DFT results

| compound | case | method | remark | result |
|---|---|---|---|---|
| Ge(100)-(2×1), with one Br on each dimer atom | etch step (*Ge)2(*GeBr)GeBr + Cl(g) → (*Ge)2GeBrCl + *GeBr• (Cl• breaking the Ge-Ge dimer bond), 1.28 nm² cell | r2SCAN+rVV10 | without the halogen atom's spin-orbit coupling | ZPE correction to ETS (referenced to separated reactants) 0.02 eV; change in zero-point energy on adsorption, before reaction 0.01 eV; zero-point energy correction to the reaction energy, from separated reactants to product 0.03 eV |
| amorphous-phase Si2N2O | reaction Si-N + H2S → Si-SH + H-N of one molecule with one Si-N bond, at one 1.73 Å bond picked as typical, with the attacked Si bonded to 1 O and 3 N, and the leaving N to 3 Si at angles of 108° and 111° to the bond | r2SCAN+rVV10 | a learned potential made the glass; the attacked bond doesn't fully break | ΔZPE‡ relative to the separated gas molecule and glass host 0.05 eV; ΔE_ZPE for the reaction (starting from the free gas and the empty glass) 0.18 eV |